Calculated properties

| compound | symmetry | functional | result |
|---|---|---|---|
| BiO<sub>12</sub>Sr<sub>3</sub>V<sub>3</sub> | No. 12 | r2SCAN | mean atoms-in-molecules (AIM) charge on Sr 1.66 e; mean atoms-in-molecules (AIM) charge on Bi 2.08 e; mean atoms-in-molecules (AIM) charge on V 2.24 e; mean atoms-in-molecules (AIM) charge on O -1.15 e |
| FInO | No. 92 | r2SCAN | mean atoms-in-molecules (AIM) charge on In 2.05 e; mean atoms-in-molecules (AIM) charge on O -1.26 e; mean atoms-in-molecules (AIM) charge on F -0.79 e |
| BeO<sub>6</sub>P<sub>2</sub> | No. 20 | r2SCAN | mean atoms-in-molecules (AIM) charge on Be 1.79 e; mean atoms-in-molecules (AIM) charge on P 3.92 e; mean atoms-in-molecules (AIM) charge on O -1.60 e |
| C<sub>8</sub>H<sub>6</sub>F<sub>3</sub>N<sub>5</sub>O<sub>2</sub> | No. 2 | r2SCAN+rVV10 | mean atoms-in-molecules (AIM) charge on C 0.73 e; mean atoms-in-molecules (AIM) charge on H 0.29 e; mean atoms-in-molecules (AIM) charge on O -1.25 e; mean atoms-in-molecules (AIM) charge on N -0.61 e; mean atoms-in-molecules (AIM) charge on F -0.68 e |
| Co2TaAl | Fm-3m | r2SCAN | mean atoms-in-molecules (AIM) charge on Co -1.38 e; mean atoms-in-molecules (AIM) charge on Ta 1.06 e; mean atoms-in-molecules (AIM) charge on Al 1.70 e |
| Pb<sub>3</sub>Se<sub>6</sub>SnSr<sub>2</sub> | No. 12 | r2SCAN+rVV10 | mean atoms-in-molecules (AIM) charge on Sr 1.49 e; mean atoms-in-molecules (AIM) charge on Pb 0.96 e; mean atoms-in-molecules (AIM) charge on Sn 0.94 e; mean atoms-in-molecules (AIM) charge on Se -1.13 e |
| AcBi<sub>2</sub>Cs<sub>3</sub>Se<sub>6</sub> | No. 12 | r2SCAN+rVV10 | mean atoms-in-molecules (AIM) charge on Cs 0.77 e; mean atoms-in-molecules (AIM) charge on Bi 1.19 e; mean atoms-in-molecules (AIM) charge on Ac 2.00 e; mean atoms-in-molecules (AIM) charge on Se -1.11 e |
| Br<sub>6</sub>CrNaTl<sub>2</sub> | No. 14 | r2SCAN+U+rVV10 | mean atoms-in-molecules (AIM) charge on Na 0.87 e; mean atoms-in-molecules (AIM) charge on Tl 0.72 e; mean atoms-in-molecules (AIM) charge on Cr 1.52 e; mean atoms-in-molecules (AIM) charge on Br -0.64 e |